Computed values

Within r2SCAN on HSE06 geometries, a Si self-interstitial in β-silicon nitride (charge -1, spin 1/2, about Cs symmetry, nucleus: N with 3 Si at 1.70 to 1.83 Å, 2.85 Å from the atom with the most spin, mean of 2 alike) (remark: in a test radical the isotropic part was over 25% off the all-electron value) is found to have an isotropic part of the nitrogen-14 hyperfine tensor of 7.03 MHz and a ¹⁴N anisotropic hyperfine constant b (A∥ = a + 2b) of 2.46 MHz.